At the BEEF-vdW level, SnReMo2S8 [Pm, No. 6] shows an electronic density of states near the Fermi level (within about 0.4 eV) of 0.296 states/eV per atom. According to r2SCAN+D3(BJ), TiHf2Se4Te2 [Cm, No. 8] has a length of lattice vector a of 19.52 Å, a b-axis length of 3.748 Å, a c-axis lattice parameter of 6.428 Å, a mass density of 6.893 g/cm^3, an avg. NN distance rNN of 2.653 Å and an angle between the a and c axes of the conventional cell of 90.21 °. At the DFT-r2SCAN level, PdVTa [P4mm, No. 99] (at p = 4.5 GPa) shows a ΔV/V0 of -2.103 %. According to DFT-HSE06, Ti2EuLaO6 [P4/mmm, No. 123] has a magnetic moment per atom of 0.7 μ_B/atom.